Computed values

We ran DFT (r2SCAN) on Ag2 Ga1 S4 Sb1 in Pmn21 and found that its bulk modulus K is 47 GPa.

We ran r2SCAN+U on the magnesium zinc vanadium oxide Mg3ZnV8O16 in C2 and found that its bulk modulus K is 179 GPa.

When the zirconium cobalt nickel antimonide Zr2CoNiSb2 in I-42d is calculated with DFT (r2SCAN), the bulk modulus K is 139 GPa.

When Au1 O5 Se2 in C2/c is calculated with r2SCAN+rVV10, the bulk modulus K is 28 GPa.

When FeIr5 in P2/m is calculated with DFT (r2SCAN), the bulk modulus K is 331 GPa.

When Pr3Cu3Sb4 in I-43d is calculated with DFT (r2SCAN), the bulk modulus K is 77 GPa.

We ran DFT (r2SCAN) on Laves phase Mg2Cu3Si and found that its bulk modulus K is 110 GPa.

When the potassium yttrium telluride KYTe2 in R-3m is calculated with r2SCAN+rVV10, the bulk modulus K is 32 GPa.

When Fe3 Na1 O12 P3 in C2/c is calculated with r2SCAN+U, the bulk modulus K is 111 GPa.

We ran DFT (r2SCAN) on SrRhPdAl5 in Imm2 and found that its bulk modulus K is 80 GPa.

When C8H9F8N4NiP in C2/c is calculated with r2SCAN+rVV10, the bulk modulus K is 35 GPa.

We ran r2SCAN+rVV10 on As5 Ba8 Te1 in I-4 and found that its bulk modulus K is 34 GPa.

We ran DFT (r2SCAN) on LaNiN3 in C2/m and found that its bulk modulus K is 69 GPa.

When intermetallic Cu7Ga in Fm-3m is calculated with DFT (r2SCAN), the bulk modulus K is 156 GPa.

We ran DFT (r2SCAN) on intermetallic PdZn2In in P63/mmc and found that its bulk modulus K is 102 GPa.

We ran r2SCAN+U on Co1 O6 Sr1 Te1 in C2 and found that its bulk modulus K is 110 GPa.

When Ag2In2Bi in P4/mbm is calculated with DFT (r2SCAN), the bulk modulus K is 59 GPa.

We ran DFT (r2SCAN) on Al1 Pd1 Pt2 Ti3 Zn2 in Amm2 and found that its bulk modulus K is 166 GPa.

When F7 Sb1 Sr1 in P-1 is calculated with DFT (r2SCAN), the bulk modulus K is 35 GPa.

We ran DFT (r2SCAN) on intermetallic Zr2IrZn in Amm2 and found that its bulk modulus K is 150 GPa.

We ran DFT (r2SCAN) on the lanthanum nickel platinum silicide La2NiPt3Si4 in P-4m2 and found that its bulk modulus K is 147 GPa.

When intermetallic FeCoRh4Ga2 in P4/mmm is calculated with DFT (r2SCAN), the bulk modulus K is 219 GPa.

When ScZrPd6 in P4/mmm is calculated with DFT (r2SCAN), the bulk modulus K is 173 GPa.

We ran DFT (r2SCAN) on intermetallic Sr2Au5Sn2 in C2/m and found that its bulk modulus K is 57 GPa.

When Rh4 Sb3 Si1 in Pm is calculated with DFT (r2SCAN), the bulk modulus K is 154 GPa.

We ran DFT (r2SCAN) on intermetallic MoSn2 in P6222 and found that its bulk modulus K is 126 GPa.

We ran DFT (r2SCAN) on C-type RhP3O9 and found that its bulk modulus K is 68 GPa.

We ran r2SCAN+rVV10 on C8H20Br2N2 in P21/c and found that its bulk modulus K is 18 GPa.

We ran r2SCAN+rVV10 on zirconium(IV) telluride in P63mc and found that its bulk modulus K is 26 GPa.

We ran r2SCAN+rVV10 on Nb2PtSe2S4 in C2/m and found that its bulk modulus K is 48 GPa.

We ran DFT (r2SCAN) on Fe1 I1 O6 Pb1 in P312 and found that its bulk modulus K is 100 GPa.

When LiAgIn2S4 in I-4 is calculated with DFT (r2SCAN), the bulk modulus K is 48 GPa.